First-principles data

Within HSE06, a Ge dangling bond (backed by two Ge and one Si) with added OH near the interface of SiO2 on relaxed Si0.25Ge0.75(001) (0.5 Å into the Si0.25Ge0.75 from interface 2) (remark: one site in one model) is found to have a net spin moment of the cell at charge 0 of 0.00 μ_B.